Simulation summary

cobalt–bromine neutral-atom pair in isolation, lowest electronic state found, classical scattering by the repulsive part of the potential, by centre-of-mass energy / scalar-relativistic PBE0 (remark: not checked against measurements) / momentum-transfer cross section (at 100 eV): 3.68 Å² / momentum-transfer cross section (at 300 eV): 2.33 Å² / momentum-transfer cross section (at 1000 eV): 1.28 Å² / momentum-transfer cross section (at 3000 eV): 0.647 Å²
sodium–selenium neutral-atom pair in isolation, lowest electronic state found, classical scattering by the repulsive part of the potential, by centre-of-mass energy / scalar-relativistic r²SCAN (remark: not checked against measurements) / momentum-transfer cross section (at 100 eV): 2.96 Å² / momentum-transfer cross section (at 300 eV): 1.74 Å² / momentum-transfer cross section (at 1000 eV): 0.858 Å² / momentum-transfer cross section (at 3000 eV): 0.389 Å²
carbon–palladium neutral-atom pair in isolation, lowest electronic state found, classical scattering by the repulsive part of the potential, by centre-of-mass energy / scalar-relativistic PBE0 (remark: not checked against measurements) / momentum-transfer cross section (at 100 eV): 2.32 Å² / momentum-transfer cross section (at 300 eV): 1.44 Å² / momentum-transfer cross section (at 1000 eV): 0.707 Å² / momentum-transfer cross section (at 3000 eV): 0.310 Å²
nitrogen–lanthanum neutral-atom pair in isolation, lowest electronic state found, classical scattering by the repulsive part of the potential, by centre-of-mass energy / scalar-relativistic PBE0 (remark: not checked against measurements) / momentum-transfer cross section (at 100 eV): 2.96 Å² / momentum-transfer cross section (at 300 eV): 1.81 Å² / momentum-transfer cross section (at 1000 eV): 0.868 Å² / momentum-transfer cross section (at 3000 eV): 0.393 Å²